Calculated properties

GGA-PBEsol predicts that zinc-blende aluminum arsenide (+2% biaxial strain parallel to (111), zero out-of-plane strain) has a strain energy of 9.608 meV per atom and an average in-plane stress (σxx + σyy)/2 (tensile > 0) of 3.274 GPa. GGA-PBEsol gives rhombohedral Al3 Ga4 P3 Sb4 [R3m] (+4.5% [0001]/[1-100] shear strain) a strain energy of 5.031 meV per atom and a shear stress component of 1.449 GPa.